Simulation summary

Compound  Symmetry  System  Theory  Remark  Result  experiment
KVBr6  F-43m  -  HSEsol  -  calculated Eg 1.24 eV  -
Mg₄HgPbSe₄Te₂  No. 8  -1.5% biaxial strain in the (010) plane  DFT (r2SCAN)  -  electron effective mass m* 0.26 mₑ  -
SrCuO6I  P312  -  DFT-LDA  -  density of states N(E) averaged over approximately EF ± 0.4 eV 0.558 states/eV per atom  -
calcium palladium oxide CaPd₄O₈  No. 166  -3% biaxial strain in the (0001) plane  DFT-LDA  -  E_strained − E_unstrained 16.49 meV per atom; mean in-plane stress (negative in compression) -6.824 GPa  -
CaAgGa₃ intermetallic  No. 107  -  SCAN+rVV10  -  formation enthalpy -0.43 eV per atom  -
ordered ZrBr₂.₅Cl₀.₅  No. 38  -  r²SCAN+D3(BJ)  -  cell volume per atom 30.5 Å³/atom  -
Sc₃SbTe₂  No. 15  -  vdW-DF2  doubtful: it includes the strain energy of another functional's geometry  relative energy E_rel (reference: Immm ordering) -0.749 meV per atom  -
nickelphosphide (Ni₃P)  -  +2.4% uniaxial strain along [001]  AM05  -  calculated Eg 0.00 eV  unstrained Ni3P (I-4): band gap 0 eV (a metal, no gap)
Zr₂N₂Te  No. 194  -  hybrid DFT (HSE06)  -  calculated Eg 0.00 eV  -
Ca₃PSb  No. 59  on the lattice of Sr3PSb  DFT (r2SCAN)  -  median energy of optical transitions 3.324 eV  -
LiLa2AuO2Te2  P-4m2  -  DFT (PBEsol)  -  formation enthalpy -2.12 eV per atom  -
Pt₇In₃ intermetallic  No. 12  at 2.5 GPa  DFT (r2SCAN)  -  cell volume per atom 16.4 Å³/atom  -
ordered Cd₀.₇₅Zn₀.₂₅S₀.₇₅Te₀.₂₅  No. 156  -  hybrid DFT (HSE06)  -  unit-cell edge length a 4.189 Å; unit-cell edge length c 13.84 Å; mass density 4.944 g cm⁻³; mean distance to the closest neighbouring atom 2.515 Å; minimum distance from Cd to its nearest neighbors 2.531 Å; maximum first-shell Cd–neighbour separation r_max 2.820 Å  -
Laves phase KBi₂  -  -  DFT-LDA  doubtful: it includes the strain energy of another functional's geometry  formation enthalpy -0.38 eV per atom  -
CuRhAl₄ intermetallic  No. 65  -  mBEEF  doubtful: it includes the strain energy of another functional's geometry  formation enthalpy -0.54 eV per atom  -
ordered Si₀.₂Ge₀.₈  No. 166  -  DFT (PBEsol)  -  cell volume per atom 22.2 Å³/atom  -